First-principles data

molybdenum (#194)
functional: RPA@r²SCAN
E − E_bcc: 485.8 meV/atom

Xe (Fmmm)
functional: LAK
remark: doubtful: it includes the strain energy of another functional's geometry
E − E_bcc: 14.78 meV/atom

fcc vanadium metal
functional: PET-OMat-S (machine-learned potential)
E − E_bcc: 213.0 meV/atom